Computed values

Ga1 In1 O4 Zn1 [P2/m], O_i–Hf_In center, Ga and Zn ordered in rows, charge -1, on the O site with 1 Zn at 1.98 Å and 3 In at 2.15 to 2.17 Å and the In site with 6 O at 2.15 to 2.21 Å, atom: Zn with 6 O at 2.02 to 2.45 Å, 1.9 Å from the defect / HSE06 ΔSCF on r2SCAN geometries (remark: such values missed their lab check, which had only other elements) / Zn 2p core-level shift (CLS) referenced to the ideal bulk crystal: -0.63 eV